Simulation summary

With DFT-r2SCAN, we obtain for interstitial H near the interface of pseudomorphic Al0.25Ga0.75N on GaN(0001) (5.3 Å into the GaN from interface 1, the Ga face, (0001), of GaN against Al0.25Ga0.75N, bonded to 1 N at charge +1, bonded to 3 Ga at charge -1) (remark: one site in one model; shallow levels aren't counted) a stable charge state at the VBM of GaN of 1 e and a q (E$_{F}$ at GaN CBM) of -1 e. Calculations on the reaction MoCl2* → MoCl* + Cl* on Mo(111) with optB88-vdW//rev-vdW-DF2 (remark: the same calculation in rev-vdW-DF2 missed its lab check) yield an energy barrier for the surface reaction from the adsorbed initial state of 0.24 eV. Calculations on hydrogen at an interstitial site in sinoite (Si$_{2}$N$_{2}$O) (spin-polarized, total moment 1 μB at charge state 0 and 0 μB at charge state -1) with HISS (remark: one charge is never the lowest (negative U); one vibration describes it poorly; such barriers missed their lab check, and real ones can be far lower) yield a classical electron-capture energy barrier from the crossing of the configuration-coordinate curves, initial charge 0 of 1.03 eV, a Marcus barrier for electron capture in charge state 0 of 0.11 eV, a classical hole capture barrier at charge -1 from the configuration coordinate diagram of 0.72 eV and a hole capture barrier from Marcus theory (initial charge state -1) of 0.18 eV. Calculations on SiClI adsorbed at the Si-terminated (011) face of MnP-structured RhSi, with axes b < a < c with r2SCAN+rVV10//rev-vdW-DF2 (remark: the same calculation in rev-vdW-DF2 missed its lab check) yield a formation energy with HCl(g), SiH$_{4}$(g), HI(g) and H$_{2}$(g) as reference species of -3.16 eV.